Simulation summary

Task: estimate the r²SCAN result for Li4AgBr5 (space group R3m).
Answer: formation energy -1.57 eV per atom

Q: What does AM05 give for Ru2CuAl (space group Pmmm)?
A: The density of states within about 0.2 eV of the Fermi level is 1.341 states/eV per atom and the mean Fermi velocity is 3.295 10⁵ m/s.

Q: What does mBEEF give for CdPtH6 (space group R-3)?
A: The hole mass (harmonic mean over directions) is 0.442 m_e.

Q: What does rVV10 give for AuNO2F6 (space group P2/m) (at 0.5 GPa)?
A: The volume is 12.8 Å³ per atom.

Q: What does r²SCAN give for ordered Rb0.5Li0.5O3 (space group C2/m)?
A: The mean distance from the Li site to its 14 nearest neighbours is 2.724 Å.

Q: What does vdW-DF2 give for Ba2NH (space group P-3m1)?
A: The formation energy is -0.91 eV per atom.

Task: estimate the HSE result for Y2PdAg (space group P4/mmm).
Answer: density of states within about 0.2 eV of the Fermi level 0.645 states/eV per atom and mean Fermi velocity 5.891 10⁵ m/s

Task: estimate the GGA-PBEsol result for AgSbSe (space group C2/m).
Answer: formation energy -0.02 eV per atom

Q: What does HSE give for Cs4AgI3 (space group Cmmm) (at 4 GPa)?
A: The volume is 44.5 Å³ per atom.

Q: What does GGA-PBEsol give for NaZrPO5 (space group C2/c)?
A: The lowest optical phonon at the zone centre (negative if imaginary) is 12.10 cm⁻¹, the mean electronic relative permittivity is 3.404 and the long-wavelength refractive index (mean over directions) is 1.845.

Task: estimate the LAK result for hR24-WB3.
Answer: density of states within about 0.2 eV of the Fermi level 0.091 states/eV per atom

Q: What does r²SCAN give for ordered Ga0.5Al0.5BAs2 (space group Amm2)?
A: The hole mass (harmonic mean over directions) is 0.195 m_e.